crystal; symmetry; method; net magnetic moment [μB per atom]
Co2P2O7; C2/m; HSE12; 0.55